Computed values

the reaction RuCp2* → Ru(Cp)* + (Cp)* on Ru(0001) precovered with 3.8 NH per nm² (1.59 nm² cell) was studied in r²SCAN+rVV10//rev-vdW-DF2 (remark: the same calculation in rev-vdW-DF2 missed its lab check on clean surfaces' barriers; the saddle is mainly another motion than the bond's breaking; it binds differently on the clean surface; the clean surface's value is doubtful), where its ΔE<sub>a</sub>,app (covered − clean), with gas-phase reference states equals 0.64 eV.